When Cd3HgS2Te2 (space group P3m1, #156) (uniaxial strain ε = +1% along [0001]) is calculated with r2SCAN+rVV10+SOC, the volume is 29.7 Å³/atom.